First-principles data

formula  symmetry  case  observed  theory  result
beta-PtO2  Pnnm  -  PtO2 (phase not stated): density 10200 kg/m³, or 10.2 g/cm³ (298 K)  r2SCAN+rVV10  D_calc 11.84 g/cc; energy relative to the most stable decomposition products -195 meV atom⁻¹; crystal binding energy relative to isolated atoms 4.61 eV per atom
Ta₅WSe₃  Pmmn  -  -  r2SCAN+rVV10  D_calc 13.06 g/cc; energy relative to the most stable decomposition products 57 meV atom⁻¹; crystal binding energy relative to isolated atoms 6.95 eV per atom; Fermi-level density of states 0.74 per eV per atom
LiFeCrVO₇  P1  -  -  r2SCAN+U  ΔEf -2.03 eV per atom
BaMn₂N₂  I4/mmm  transition: Néel  -  PBE force theorem, Monte Carlo  Néel temperature T_N from force-theorem exchange parameters 905 K
Y₂CoIn₈  P4/mmm  -  -  r2SCAN meta-GGA  modulus of rigidity 34.4 GPa; E 88 GPa
Ni₂Mn₃F₁₀  C2/m  -  -  DFT (PBE)  cell volume per atom 12.4 Å3/atom
Na2MnP  Cmcm  -  -  r2SCAN meta-GGA  largest atom-resolved magnetic moment 3.53 Bohr magnetons; spontaneous magnetization 0.00 T; magnitude of the spin polarization at the Fermi level 0.0 %; ferromagnetic stabilization energy relative to the lowest competing magnetic order -77 meV per magnetic atom
Cs₂RuI₆  I4/mmm  -  -  r2SCAN+rVV10  magnetic moment 0.00 μ_B/atom
K₂PdBr₂Cl₂  C2  -  -  r2SCAN+rVV10  ΔEf -1.45 eV per atom
K3TeF  Pm-3m  -  -  r2SCAN+rVV10  cell volume per atom 28.3 Å3/atom
CuTe₂Cl  P2₁  -  -  r2SCAN+rVV10  interlayer slip barrier per unit area 5.29 meV/Å^2; sliding barrier ΔE_slide (larger value if there are two inequivalent gaps) 5.29 meV/Å^2
MnNbI₆  P3̄1m  -  -  r2SCAN+U+rVV10  ΔEf -0.65 eV per atom